{"formula": "InSb-I", "case": "In-site La", "xc": "r2SCAN+rVV10", "distance from the La atom to its nearest neighbour, Sb (charge 0) [Å]": 3.06, "displacement of the La atom from the lattice site (charge 0) [Å]": 2.11}